First-principles data

a KBiSe₂(101̄1) slab (R3̄m, no. 166) (outermost layer half a layer of K, subsurface Se, from the bulk band edges) was studied in r2SCAN+rVV10, where its electron affinity equals 2.97 eV.
The (100) surface of Zn4P6N12S (I-43m) (ending in half a plane of P over 2 Zn, from the bulk band edges) was studied in r2SCAN, where its electron affinity equals 1.92 eV.
Within HSE06, a Mg₂Sn₂AsP₃(001) slab (C2, no. 5) (outermost layer half a layer of As, subsurface Mg, from the bulk band edges) is found to have an electron affinity of 3.13 eV.
Within r2SCAN, a Ba(O₂)₃(221̄) slab (C2/c, no. 15) (outermost layer O, subsurface half a layer of O, 2 O, half a layer of O and BaO, from the bulk band edges) is found to have an electron affinity of 4.48 eV.
Within r2SCAN, a calcium gallate(100) slab (P2₁/c, no. 14) (outermost layer half a layer of Ca, subsurface O, from the bulk band edges) is found to have an electron affinity of 2.46 eV.
Within HSE06, an In₃AsP₂(101) slab (Cc, no. 9) (outermost layer In₃AsP₂, subsurface In₃AsP₂, from the bulk band edges) is found to have an electron affinity of 4.37 eV.
The (20-1) surface of C8H14N2O9Sr (C2/c) (ending in 2 H (out of H2O) over HO2, from the bulk band edges) was studied in r2SCAN+rVV10, where its electron affinity equals 1.63 eV.
a Ba₂LaMoO₆(001) slab (C2/m, no. 12) (outermost layer half a layer of La, subsurface O, from the bulk band edges) was studied in r2SCAN+U (remark: The ionisation energy lies outside the usual range, so it may be wrong), where its electron affinity equals 0.48 eV.
Within r2SCAN, a KBi₂CuS₄(100) slab (Cmc2₁, no. 36) (outermost layer half a layer of KBi₂CuS₄, subsurface KBi₂CuS₄, from the bulk band edges) is found to have an electron affinity of 3.49 eV.
a scheelite-type rubidium perrhenate(112) slab (outermost layer O, subsurface O and O, from the bulk band edges) was studied in HSE06, where its electron affinity equals 2.93 eV.
Within HSE06, a Ba₆TeSe₂S₃(100) slab (C2/m, no. 12) (outermost layer Ba, subsurface BaSeS, from the bulk band edges) is found to have an electron affinity of 1.88 eV.
Within HSE06, a dicalcium hexaborate(010) slab (P2₁/c, no. 14) (outermost layer O, subsurface Ca, O and BO, from the bulk band edges) is found to have an electron affinity of 0.14 eV.
a barium uranate(001) slab (Pbcm, no. 57) (outermost layer O, subsurface UO, from the bulk band edges) was studied in HSE06, where its electron affinity equals 2.37 eV.
a CuBSeS(012) slab (I2₁2₁2₁, no. 24) (outermost layer S, subsurface Cu₂B₂Se₂, from the bulk band edges) was studied in r2SCAN, where its electron affinity equals 3.43 eV.
a MgAl₂SiN₄(101) slab (I4̄2m, no. 121) (outermost layer half a layer of Mg, subsurface N, from the bulk band edges) was studied in HSE06, where its electron affinity equals 1.74 eV.
a defect chalcopyrite zinc indium telluride(001) slab (outermost layer half a layer of In, subsurface 2 Te, from the bulk band edges) was studied in HSE06, where its electron affinity equals 3.51 eV.